{"compound": "β-Si3N4", "space_group": "P63/m", "system": "vacancy of Si, charge -3, spin 1/2, about Cs symmetry, nucleus: Si with 4 N at 1.66 to 1.74 Å, 1.66 Å from the atom with the most spin", "method": "HSE06 hybrid DFT", "remark": "the isotropic part lacks core polarization", "isotropic ²⁹Si hyperfine coupling a [MHz]": 26.9, "axial ²⁹Si hyperfine coupling b (A∥ = a + 2b) [MHz]": -1.83}
{"compound": "nonpolar orthorhombic Pbcn polymorph of HfO2 at cation fractions of 6.25% Gd and 6.25% Nb", "system": "zero pressure, one Hf28Gd2Nb2O64 SQS", "method": "DFT (PBEsol)", "remark": "not checked against measurements", "shortest edge of the pseudocubic cell [Å]": 4.933, "middle edge of the pseudocubic cell [Å]": 5.203, "longest edge of the pseudocubic cell [Å]": 5.716}
{"compound": "the reaction HCl* → Cl* + H* on Rh(111) precovered with 7.9 CO per nm²", "system": "1.01 nm² cell", "method": "RPBE//rev-vdW-DF2", "remark": "the reactant is unbound in this method, so this means little", "activation barrier from the adsorbed reactant [eV]": 0.21}
{"compound": "gas-phase reaction W(CO)5(NCMe) → W(CO)4(NCMe) + CO", "system": "NCMe: acetonitrile", "method": "CCSD(T)//PBE0-D3(BJ)", "bond dissociation enthalpy at 298 K [kJ/mol]": 169.5}
{"compound": "decomposition of surface-bound SiH4 to surface-bound SiH3 and H on Mo(110) with 3.6 coadsorbed Br atoms per nm²", "system": "lateral cell area: 1.12 nm²", "method": "r²SCAN+rVV10//rev-vdW-DF2", "remark": "the same calculation in rev-vdW-DF2 missed its lab check on clean surfaces' barriers", "energy of the transition state relative to the gas-phase reactant [eV]": -2.47}
{"compound": "single Au adatom on monolayer MoS2", "system": "no reaction with the surface", "method": "HSE06+D3(BJ)//r²SCAN+rVV10", "remark": "the same calculation in r2SCAN+rVV10 missed its lab check", "binding energy against the free atom (positive if bound) [eV]": 0.94}
{"compound": "glassy InGaZnO4", "system": "O atom (bonded to 2 In and 1 Ga at 1.80 to 2.39 Å), quenched, defect-free, sample ID 3", "method": "r2SCAN meta-GGA", "remark": "such values missed their lab check; a learned potential made the glass", "quadrupole coupling C_Q of ¹⁷O [MHz]": 4.35, "field-gradient asymmetry η": 0.67}
{"compound": "amorphous Al2O3 with 7.2×10¹⁴ OH/cm²", "system": "reaction O-H* + BuCN → O-(BuCN·H)* (BuCN = pentanenitrile), supercell area 1.11 nm², p_gas = 10 Pa", "method": "transition-state theory on rev-vdW-DF2//r²SCAN+rVV10", "remark": "this method missed its lab check on sticking probabilities; a higher saddle may lie on the way; one patch of a glass that a learned potential made; the slab has a lower form", "Arrhenius activation energy of the reaction from the adsorbed state (250 °C) [eV]": 1.15, "log10 of the rate constant of the reaction from the adsorbed state in s⁻¹ (250 °C)": 0.6, "log10 of the reverse rate constant in s⁻¹ (250 °C)": 5.8, "log10 of the forward rate per site in s⁻¹, ignoring the reverse reaction (250 °C)": -3.5}
{"compound": "amorphous oxide of In and Zn in the atomic ratio 2:1", "system": "In atom (bonded to 6 O; 3.30 Å from the defect) at interstitial H (charge -1; as a hydroxyl; nearest metals Zn at 2.3 Å, Zn at 2.5 Å, In at 2.7 Å, In at 2.9 Å and In at 2.9 Å)", "method": "HSE06 on r²SCAN geometries", "remark": "such values missed their lab check, which had only other elements; a learned potential made the glass; it may ionize in a larger cell; metals trap two of the electrons, and in HSE06 such forms are almost never as stable as charge +1; includes a lasting rearrangement of the glass", "quadrupole coupling C_Q of ¹¹⁵In [MHz]": 269}
{"compound": "clean TiN(100) slab", "system": "Si atom (bonded to O and 3 C) of intact adsorbed SiMe3(OMe), 0.86 nm⁻² coverage", "method": "RPBE ΔSCF on r²SCAN+rVV10 geometries", "remark": "its lab check passed, but had no case like this; the hole is probably overscreened in this small cell", "core-level Si 2p3/2 binding energy (from the Fermi level, calibrated to one measured line) [eV]": 102.70}
{"compound": "tBuNH2 adsorbed on bare Ge(100), with buckled dimers (p(2×2))", "system": "coverage 0.78 per nm², intact", "method": "RPBE-D3//r²SCAN+rVV10", "remark": "the same calculation in r2SCAN+rVV10 missed its lab check", "adsorption energy (negative if bound) [eV]": -1.12}
{"compound": "Si(001)-(2×1):H surface with SB steps of the rebonded type, bare only at the reaction site", "system": "reaction SiH2(g) → SiH2* (addition to dangling bonds; the Si atom bridges the two sites) at the two atoms of the upper terrace's last dimer (bare Si and bare Si), lateral cell area of 4.73 nm²", "method": "r²SCAN+rVV10", "remark": "this method missed its lab check on barriers; no saddle was found", "activation barrier (from the start of the path) [eV]": 0.00}
{"compound": "glassy In2O3", "system": "In atom (bonded to 6 O at 2.10 to 2.38 Å), quenched, defect-free, sample ID 4", "method": "LAK on r²SCAN geometries", "remark": "such values missed their lab check, which had only other elements; a learned potential made the glass; the sign means little, as η is near 1", "quadrupole coupling C_Q of ¹¹⁵In [MHz]": -145}
{"compound": "a-HfO2 with OH coverage of 6.7 nm⁻²", "system": "F atom (in C2F3O2; bonded to C; one of 3 alike) of reacted CF3COOH (split into C2F3O2 (on Hf) and H (on O)), 0.84 nm⁻² coverage", "method": "r²SCAN on r²SCAN+rVV10 geometries", "remark": "one small patch, and a learned potential made the glass; other products may be lower", "Bader charge of F (ground state) [e]": -0.66, "Bader charge of F (with the core hole, counting its charge) [e]": 0.08, "adsorbate's gain of Bader electrons with the core hole (which overstates the charge transfer)": 0.09}
{"compound": "an extra H atom in amorphous TiSi", "system": "in one cell, at the highest saddle of the easiest endless path, with nearby atoms Si 1.70, Ti 1.80, Ti 1.84 Å away, without zero-point energy", "method": "r2SCAN meta-GGA", "remark": "not checked against measurements; for H in metallic glasses such barriers are mostly above the measured ones; a learned potential made the glass", "activation energy of permeation (per atom, from H2 gas) [eV]": 0.65, "activation energy of diffusion [eV]": 1.11}
{"compound": "perovskite cell of 4 SrTiO3 units with 1 of its strontium atoms replaced by barium", "system": "(001) film clamped to the lattice of SrRuO3, space group Pm", "method": "r²SCAN+rVV10", "remark": "not checked against measurements; for one orientation of the dopants", "effective coordination number of Sr": 11.9, "largest displacement of Sr from its ideal site [Å]": 0.08, "mean bond length of Ti [Å]": 1.951, "shortest bond of Ti [Å]": 1.865, "effective coordination number of Ti": 5.8, "largest displacement of Ti from its ideal site [Å]": 0.11}
{"compound": "gas-phase dissociation SiMe(OEt)2⁺ → Si(OEt)2⁺ + CH3", "method": "ωB97M-V//ωB97X-D3(BJ)", "remark": "not checked against measurements", "dissociation energy at 0 K [eV]": 4.33}
{"compound": "amorphous In-Ga-Zn oxide (In:Ga:Zn = 1:1:2)", "system": "O atom (bonded to 1 In, 1 Ga and 1 Zn; 2.55 Å from the defect) at interstitial H (charge -1; as H on metal; nearest metals Ga at 1.6 Å, Ga at 2.4 Å, In at 2.4 Å, Zn at 2.5 Å and Zn at 3.2 Å)", "method": "r2SCAN meta-GGA", "remark": "not checked against measurements; a learned potential made the glass; usually not the lowest form at this charge; without the cell's charged background, about 0.2 eV higher per unit of positive charge; with the core hole its sign may differ", "initial-state O 1s binding-energy shift (relative to its element's mean in the defect-free film) [eV]": -0.15, "initial-state O 1s binding-energy shift (relative to the same atom without the defect) [eV]": -0.25}
{"compound": "SiO2 on Si0.5Ge0.5(001) pseudomorphic to Si", "system": "Si dangling bond (backed by two Si and one Ge, a centre of the Pb family) near the interface, 0.9 Å into the Si0.5Ge0.5 from interface 1, total charge 0, reaction: Si• + H2 → Si-H + H", "method": "r²SCAN + transition-state theory with a kT/h prefactor", "remark": "one path at one site in one model; the released atom ends up bonded, not free; the reactants have a lower arrangement; the same calculation in HSE06 missed its lab check", "log10 of the zero-point-corrected forward rate per second (at 125 °C)": 0.9, "log10 of the zero-point-corrected forward rate per second (at 400 °C)": 6.1}
{"compound": "S-doped GaN (P63mc, 2.08% of N sites substituted, 9.2×10²⁰ cm⁻³)", "system": "periodically repeated neutral dopants, lattice constants fixed at the undoped r2SCAN values, no SOC", "method": "TASK on r²SCAN geometries", "remark": "not checked against measurements", "Fermi level above the conduction band edge (undoped host with as many electrons in rigid bands) [eV]": 1.155, "density of states at the Fermi level (undoped host with as many electrons in rigid bands) [per eV per cm³]": 1.6e+21}
{"compound": "V_O with added S near the a-Al2O3/a-InGaZnO4 interface", "system": "0.7 Å from interface 2 on the amorphous InGaZnO4 side", "method": "HISS", "remark": "one site in one model; a metastable level in HSE06; a nearby site is lower; a lower state of another sort isn't counted; includes a wider rearrangement of the stack; an unsure charge correction; the same calculation in HSE06 missed its lab check", "transition level above valence band of amorphous InGaZnO4 (+3/+2) [eV]": 1.87}
{"compound": "H3PO4 + GeH2(OH)(SiH3) → H2O + P(O)(OH)2(OGeH2SiH3) (in water)", "system": "1 M undissociated species in pure water, implicit solvent only", "method": "DLPNO-CCSD(T)/CBS//B3LYP-D4 plus ωB97M-V/SMD solvation", "remark": "checked against only a few measurements", "Gibbs energy of reaction at 25 °C [kJ/mol]": -14.5}
{"compound": "Si replacing Sc at the coincidence heterointerface of Al3Sc(111) and the Ta-terminated (0001) face of WC-prototype TaN", "system": "A = 0.87 nm² per solute, coincidence lattice of 1:4 surface meshes, azimuthal rotation 0°, TaN strained by -1.6% and -1.6%", "method": "r2SCAN meta-GGA", "remark": "this method missed its lab check; an idealized interface, with no sites tried inside the TaN; the host has moments that may be an artifact; the conductor would break within itself first", "Rice-Wang change in the work of separation per solute atom (negative if embrittling) (solute on the Al3Sc fracture surface) [eV]": 0.20, "change in the work of separation per area (solute on the Al3Sc fracture surface) [J/m²]": 0.04}
{"compound": "Ag", "system": "substitutional In atom", "method": "DFT (PBEsol)", "remark": "this method missed its lab check", "isotropic principal value of the elastic dipole (positive if it expands the crystal) [eV]": 3.3}